| Formula | Symmetry | Case | Theory | Remark | Ionization energy [eV] | measured |
|---|---|---|---|---|---|---|
| Pb2SnSeTe2(10-10) surface | P-3m1 | 7.8 Å thick film | HSE06 | - | 5.1 | - |
| tetragonal HfO2(100) surface | - | 3.6 Å thick film | LDA | - | 6.4 | - |
| ε-GaTe | - | freestanding sheet, 1 ML | PBEsol+D3 | - | 5.3 | GaTe (C2/m): ionisation energy = 4.95 eV |
| Bi2Sb2SeTe5 | - | point defect Se(Te)^{0} (next to 1 Bi and 2 Sb) in a sheet, simulation box of 20 atoms | PBE | doubtful | 5.3 | - |